DFT results

K-struvite (KMgPO₄·6H₂O) / r2SCAN and r2SCAN+rVV10 (remark: has imaginary modes) / electronic part of the relative permittivity (εel): 2.23 / RI: 1.49 / birefringence δ: 0.006 / normal-incidence reflectance below the band gap: 0.039 / αe: 15.9 Å³ per formula unit / frequency of the highest polar LO mode: 3527 cm-1
RbTbS₂ (No. 166) / HSE06 / electronic part of the relative permittivity (εel): 4.37 / RI: 2.09 / birefringence δ: 0.198 / normal-incidence reflectance below the band gap: 0.125 / αe: 13.7 Å³ per formula unit
Ba₃MgRhO₆ (No. 167) / PBEsol+U / electronic part of the relative permittivity (εel): 6.00 / ionic dielectric constant ε_ion: 10.2 / RI: 2.45 / birefringence δ: 0.292 / normal-incidence reflectance below the band gap: 0.176 / αe: 24.4 Å³ per formula unit
La2ScGaO6 (P21/c) / r2SCAN / electronic part of the relative permittivity (εel): 4.63 / ionic dielectric constant ε_ion: 23.2 / RI: 2.15 / birefringence δ: 0.036 / normal-incidence reflectance below the band gap: 0.133 / αe: 16.4 Å³ per formula unit
Mg(NO₃)₂ (No. 205) / r2SCAN / electronic part of the relative permittivity (εel): 2.36 / ionic dielectric constant ε_ion: 2.23 / RI: 1.54 / birefringence δ: 0.000 / normal-incidence reflectance below the band gap: 0.045 / αe: 8.01 Å³ per formula unit
BaCu(CO₃)F₂ (No. 57) / r2SCAN and HSE06 / electronic part of the relative permittivity (εel): 2.83 / ionic dielectric constant ε_ion: 6.85 / RI: 1.68 / birefringence δ: 0.133 / normal-incidence reflectance below the band gap: 0.065 / αe: 9.01 Å³ per formula unit
Nd2SiO5 (P21/c) / HSE06 / electronic part of the relative permittivity (εel): 3.43 / RI: 1.85 / birefringence δ: 0.050 / normal-incidence reflectance below the band gap: 0.089 / αe: 11.8 Å³ per formula unit
PdV₂O₆ (No. 15) / r2SCAN / electronic part of the relative permittivity (εel): 6.13 / ionic dielectric constant ε_ion: 4.14 / RI: 2.48 / birefringence δ: 0.386 / normal-incidence reflectance below the band gap: 0.180 / αe: 18.9 Å³ per formula unit